Compound, Symmetry, System, Theory, Remark, Result
short-circuited MoN(0001)/Al₀.₈₆Sc₀.₁₄N(0001)/MoN(0001) capacitor with a wurtzite film and Mo-terminated electrodes, -, "8 cation monolayers, alloy ordered with zigzag chains of the minor cation, misfit taken up by straining the NiAs-type MoN, atomically abrupt interfaces, no domain walls", PBEsol on r²SCAN+rVV10 geometries, not checked against measurements, "through-thickness electric field in the film (positive along P, negative against it) 3.2 MV/cm"
amorphous-phase Ga₂O₃, -, "Ga atom (bonded to 4 O; 3.98 Å from the defect) at an O vacancy (charge +2; the missing O was bonded to 3 Ga; nearest metals Ga at 1.9 Å, Ga at 2.1 Å, Ga at 2.4 Å, Ga at 3.5 Å and Ga at 3.5 Å)", r2SCAN meta-GGA, such values missed their lab check; a learned potential made the glass, ⁷¹Ga C_Q 13.3 MHz; EFG asymmetry parameter η 0.60
wurtzite GaN, P63mc, "Ge on Ga's site next to a vacancy of Ga, net spin 1 μB at charge -1 and 0 μB at charge -2", HISS, such values missed their lab check, "photon energy of vertical emission on electron capture at charge -1, if radiative 0.99 eV; Franck-Condon photoionization energy for electron release from charge -2 2.45 eV; vertical emission energy for radiative hole capture at charge state -2 1.61 eV; vertical photoionization energy for hole emission from charge state -1 3.06 eV"
a-InGaZnO (In:Ga:Zn = 2:3:1), -, "O atom (bonded to 2 Ga and 1 Zn; 3.91 Å from the defect) at interstitial H (charge +1; as a hydroxyl; nearest metals Zn at 2.5 Å, Ga at 2.6 Å, In at 2.6 Å, In at 2.7 Å and In at 2.7 Å)", r2SCAN meta-GGA, "not checked against measurements; a learned potential made the glass; without the cell's charged background, about 0.2 eV higher per unit of positive charge; with the core hole its sign may differ", O 1s BE shift (initial state only) vs. mean O BE of the defect-free film -0.14 eV; initial-state O 1s core-level binding energy shift relative to the same atom in the defect-free structure 0.15 eV
ordered Mg₀.₇₅Cd₀.₂₅Te, P4̄3m, "Au_Cd, ordered phase of the alloy", HSE06 hybrid DFT, a further charge may be stable, maximum stable charge state 0.00 e; lowest stable net charge -1 e
a-InZnO (In:Zn = 5:1), -, "O atom (bonded to 3 In; 3.63 Å from the defect) at an O vacancy holding two H (charge +2; as one H on metal and a hydroxyl; the missing O was bonded to 2 In and 1 Zn; nearest metals Zn at 1.9 Å, In at 2.3 Å, In at 2.5 Å, Zn at 2.7 Å and In at 3.4 Å)", HSE06 on r²SCAN geometries, such values missed their lab check; a learned potential made the glass, ¹⁷O C_Q 2.66 MHz
"an SnS-type monolayer of SnGeSe2 (Ge and Se above, Sn and Se below)", -, "uniform polarization reversal at fixed lattice, s is the path length over all atoms", r²SCAN+rVV10, not checked against measurements, ΔE at s = 1.5 Å relative to the starting configuration 191.3 meV per 4-atom cell; ΔE at s = 1.68 Å relative to the starting configuration 58.2 meV per 4-atom cell; ΔE at s = 1.87 Å relative to the starting configuration 0.0 meV per 4-atom cell
a-InGaZnO (In:Ga:Zn = 1:3:2), -, "Ga atom (with a share of the trapped electrons; neighbours O at 1.88, 1.88 and 1.90 Å; nearest metal Zn at 2.49 Å; 1.61 Å from the defect) at an O vacancy with one H 3.6 Å away (charge -1; as H on metal; the missing O was bonded to 1 Ga and 3 Zn; the metals nearest to the vacant site are Zn at 1.2 Å, Ga at 1.6 Å, Zn at 2.4 Å, Ga at 3.0 Å and Ga at 3.5 Å)", HSE06 on r²SCAN geometries, "such values missed their lab check; a learned potential made the glass; metals trap two of the electrons, and in HSE06 such forms are almost never as stable as charge +1; the sign means little, as η is near 1", ⁷¹Ga C_Q 17.9 MHz; EFG asymmetry parameter η 0.87
"Si₃H₈* ⟶ SiH₃SiH₂SiH₂* + H* on a 8.9 nm⁻² Cl-precovered, Si-terminated IrSi(011) surface (b < a < c)", -, lateral cell area: 1.57 nm², optB88-vdW//rev-vdW-DF2, the same calculation in rev-vdW-DF2 missed its lab check on clean surfaces' barriers; the saddle has no imaginary mode on a rigid slab; any barrier to entering the layer is left out; DFT didn't follow the whole path, apparent activation energy relative to the gas-phase reactant -0.17 eV
amorphous SiO₂ with a surface OH density of 4.1 nm⁻², -, "band of the Si-O stretch of OH bonded to Si (mixed with the bend of OH bonded to Si; motion of the slab's own bonds; the highest in wavenumber of 3 such; one mode per cell) at the reacting site after the step (O)2Hf(NEtMe)2* + H2O → (O)2Hf(NEtMe)(OH)* + HNEtMe (earlier: Hf(NEtMe)4 binds at O-H and loses NEtMe as HNEtMe, then the grafted group loses NEtMe as HNEtMe to another O-H), A_cell = 1.5 nm²", rev-vdW-DF2, "one small patch, and a learned potential made the glass; the product may have lower forms", average length of the stretching bonds 1.607 Å
reaction cyclo[CH₂CHCHCH₂CHCHCHCH]* → cyclo[CCH₂CHCHCHCHCH₂CH]* + H* on Al/Cu-terminated θ-CuAl₂(101), -, -, rev-vdW-DF2, this method missed its lab check; the surface itself rearranges, forward activation barrier from the adsorbed reactant 1.13 eV
amorphous In-Ga-Zn oxide (In:Ga:Zn = 1:3:6), -, "O atom (bonded to 1 Ga and 3 Zn; 3.11 Å from the defect) at interstitial H (charge -1; as H on metal; nearest metals Zn at 1.7 Å, Zn at 1.9 Å, Zn at 2.0 Å, Zn at 3.1 Å and Zn at 3.4 Å)", LAK on r²SCAN geometries, such values missed their lab check; a learned potential made the glass; usually not the lowest form at this charge; includes a lasting rearrangement of the glass, ¹⁷O C_Q -3.97 MHz
amorphous In-Ga oxide (In:Ga = 1:1), -, "Ga atom (bonded to 4 O; to 5 O without the defect; 2.36 Å from the defect) at an O vacancy (charge 0; the missing O was bonded to 2 In and 2 Ga; nearest metals In at 2.0 Å, Ga at 2.0 Å, Ga at 2.4 Å, In at 2.9 Å and In at 3.4 Å)", r2SCAN meta-GGA, "such values missed their lab check; a learned potential made the glass; the sign means little, as η is near 1", ⁷¹Ga C_Q 13.0 MHz; EFG asymmetry parameter η 0.92
a-InGaO (In:Ga = 1:2), -, "O atom (bonded to 2 In and 2 Ga; to 2 In and 1 Ga without the defect; 3.02 Å from the defect) at an O vacancy (charge +2; the missing O was bonded to 1 In and 2 Ga; nearest metals Ga at 2.1 Å, Ga at 2.2 Å, In at 2.9 Å, In at 3.3 Å and Ga at 3.4 Å)", r2SCAN meta-GGA, "not checked against measurements; a learned potential made the glass; without the cell's charged background, about 0.2 eV higher per unit of positive charge; with the core hole its sign may differ", O 1s BE shift (initial state only) vs. mean O BE of the defect-free film 0.67 eV; initial-state O 1s core-level binding energy shift relative to the same atom in the defect-free structure 0.66 eV
dissociation of Co(CO)₃(NO)* into Co(CO)₃* and NO* on the Al/Co-terminated CoAl(110) surface precovered with 17.6 Co atoms per nm², -, lateral cell area: 0.91 nm², rev-vdW-DF2, this method missed its lab check on clean surfaces' barriers; no saddle was found on the path, energy of the highest point on the proposed path relative to the gas-phase reactant -3.31 eV
vitreous Nb₂O₅, -, one triplet O2 molecule, r²SCAN on r²SCAN+rVV10 geometries, "not checked against measurements; a learned potential made the glass; the search can miss sites where the gas takes an electron or reacts; in some cells what the saddle joins is unconfirmed, or the top is approximate, as no saddle converged, or a lower path may be missing", "median activation energy of permeability for 5 model cells (peak of the lowest-barrier path across the glass, gas-phase reference) 1.74 eV"
wurtzite aluminum nitride, -, "(O_N–Li_Al) defect complex, charge +1, spin 1, about Cs symmetry, nucleus: Li with 1 O at 1.94 Å and 3 N at 1.98 to 2.17 Å, part of the defect, 2.17 Å from the atom with the most spin", PBEsol on HSE06 geometries, -, a_iso(⁷Li) -5.47 MHz; dipolar HFCC A_dip of ⁷Li (A∥ = A_iso + 2A_dip) -1.21 MHz; quadrupole coupling constant χ(⁷Li) 0.13 MHz; net spin within the atom's Voronoi cell 0.068 electrons
a-InGaZnO (In:Ga:Zn = 1:1:2), -, "O vacancy with one H 3.4 Å away (charge 0; as H on metal; the missing O was bonded to 2 Ga and 1 Zn; the metals nearest to the vacant site are Ga at 1.3 Å, Ga at 2.0 Å, Zn at 2.6 Å, Zn at 3.1 Å and Zn at 3.4 Å)", LAK on r²SCAN geometries, not checked against measurements; a learned potential made the glass; this form is never the stable one in HSE06, "standard deviation σ of the entire In, Ga and H hyperfine pattern in ESR 46.9 mT; standard deviation σ of the entire In, Ga and H hyperfine pattern in ESR after removing the nucleus with the largest contribution 18.0 mT; spin participation ratio (as a fraction of a cell of about 160 atoms) 0.051"
niobium diboride (NbB₂), P6/mmm, "vacancy-assisted nickel migration, substitutional on the Nb site, paired with V_Nb", r2SCAN meta-GGA, this method missed its lab check; the ideal crystal is unstable in this method, activation energy of diffusion at a fixed vacancy concentration 4.75 eV
"fluorinated C-type In₂O₃(111), 10.1 F per nm²", -, "etch step *InF3 + HF(g) → *InF3-F + H (on 1 O) (HF splitting its H-F bond), at a site with one In that starts bonded to O at 2.09, O at 2.17, O at 2.29, F at 2.11, F at 2.16 and F at 2.24 Å, 1.78 nm² cell", r²SCAN+rVV10, "the surface has many forms, and lower ones may exist", zero-point energy term ΔZPE in the reaction barrier from the adsorbed state 0.00 eV; zero-point energy correction to the TS energy with respect to the isolated reactants 0.05 eV; zero-point contribution to the adsorption energy of the reactant 0.05 eV
W2C, P-31m, "F migration by the interstitial mechanism, in the slowest direction, along [001]", RPBE + harmonic transition-state theory on rescaled r²SCAN geometries and vibrations, "not checked against measurements; most of the impurity would be trapped at vacancies, so a measured diffusivity would be lower; reaching this path from the most stable site may cost more", "log₁₀[D(100 °C)/(m² s⁻¹)] -37.7; log₁₀[D(400 °C)/(m² s⁻¹)] -23.9; log₁₀[D(800 °C)/(m² s⁻¹)] -17.6; diffusion E_a (local Arrhenius slope, 400 °C) 2.28 eV; common logarithm of the diffusion frequency factor D₀ in m²/s at 400 °C -6.9"
the gas-phase ligand exchange MoO2Cl2 + SiF4 → MoO2ClF + SiClF3, -, -, CCSD(T)//ωB97X-D3(BJ), not checked against measurements, enthalpy change from reactants to products at 298 K 69.0 kJ/mol
hydroxylated anatase TiO₂(001) surface (4.7 terminal OH/nm²), -, "C atom (bonded to H, N and C; one of 2 alike) of intact adsorbed pyridine, adsorbed at an areal density of 0.78/nm²", r²SCAN ΔSCF on r²SCAN+rVV10 geometries, not checked against measurements; the real surface's full reconstruction is left out, "C 1s CLBE shift referenced to the C bonded to H, N and C in the free pyridine molecule -0.11 eV; initial-state part of the C 1s shift (relative to C bonded to H, N and C in gaseous pyridine) 1.21 eV; final-state (screening) part of the C 1s shift (relative to C bonded to H, N and C in gaseous pyridine) -1.32 eV"
antipolar Pbca-Hf₀.₅Zr₀.₅O₂ with 6.25% of the host cations replaced by erbium and 1.56% of the oxygen sites left vacant to compensate, -, "polar-phase (001) in-plane lattice, ε_∥ = 0%, this phase in its lowest-energy epitaxial orientation, single quasirandom Hf₁₅Zr₁₅Er₂O₆₃ supercell", r²SCAN+rVV10, -, "cell volume normalised by the number of cation sites 33.76 Å3; average in-plane stress (positive = tensile, negative = compressive) 1.6 GPa"
reaction Co(EtCp)2* → Co(EtCp)* + (EtCp)* on Co(0001), -, -, optB88-vdW//rev-vdW-DF2, this method puts whole depositions too far uphill, reaction energy at infinite separation of the adsorbed species -1.29 eV
a Ge dangling bond (backed by two Si and one Ge) with added OH near the interface of SiO2 on relaxed Si0.5Ge0.5(001), -, 0.5 Å into the Si0.5Ge0.5 from interface 2, HSE06 hybrid DFT, one site in one model, total spin moment in charge state 0 0.00 Bohr magnetons
inward diffusion of O at the Cu(100) surface, -, "the most weakly bound atom of an adsorbed layer of 5.1 O atoms/nm² (3 per cell), with the others left on the surface, from its most stable site up to 2.15 Å deep to that 2.15 to 4.3 Å deep", rev-vdW-DF2, "not checked against measurements; not the effective barrier, as the route passes a lower minimum that would trap the atom", "energy of the saddle point relative to the starting site, without zero-point energy 0.90 eV"
tungsten mononitride (WN), Pm3̄m, Sb_W, optB86b-vdW on r²SCAN geometries, not checked against measurements, dissolution energy of Sb with elemental bulk Sb and W as reference states 4.97 eV
H transfer to the surface (SiH₂Cl₂* → SiHCl₂* + H*) on the Si-terminated TaSi₂(101̄2) slab with a preadsorbed Br layer of 7.9 atoms nm⁻², -, lateral cell area: 1.53 nm², harmonic transition-state theory on optB88-vdW//rev-vdW-DF2, "the same calculation in rev-vdW-DF2 missed its lab check on clean surfaces' barriers; the surface itself rearranges; the layer rearranges into a higher form than its reference, and a lower one may exist; the layer has a lower arrangement that the search missed; may include a further rebuilding of the surface; the barrier may be far too high, as the top wasn't joined to the reactant; no saddle, as the path falls straight to the products", log10 of the reverse reaction rate per site in s⁻¹ at unit coverages and 300 °C 1.8
rutile SnO2, P42/mnm, "Ga on Sn's site next to N on O's site, charge -1, spin 1/2, about C2v symmetry, nucleus: Ga with 5 O at 1.98 to 2.04 Å and 1 N at 2.03 Å, part of the defect, 2.03 Å from the atom with the most spin", r²SCAN on HSE06 geometries, "the sign means little, as η is near 1", C_Q(⁶⁹Ga) 16.9 MHz
beta-silicon nitride, -, "(Ti_Si–B_Si) defect complex, most stable geometry for each charge state", DD-r²SCAN, the pair may not be bound; the supercell may bias an open shell's anisotropy; not checked against measurements, "lowest eigenvalue of the elastic dipole tensor in charge state -2, with the Fermi level at the VBM (positive for lattice expansion) -2.2 eV; middle eigenvalue of the elastic dipole tensor, charge state -2, E_F at the valence band maximum (positive for lattice expansion) 7.2 eV; maximum eigenvalue of the elastic dipole tensor P_ij for q = -2 and E_F = E_VBM (positive = expansive) 10.8 eV"
oxygen-doped wurtzite Al₀.₇₅Sc₀.₂₅N (6.25% of the anion sites) with 2.08% compensating cation vacancies, -, "(0001) film, biaxial strain ε = +3%, one quasi-random cation arrangement in an Al₃₅Sc₁₂N₄₅O₃ cell", r²SCAN+rVV10, -, mean atomic charge of Al from Bader analysis 2.50 e; mean atomic charge of N from Bader analysis -2.35 e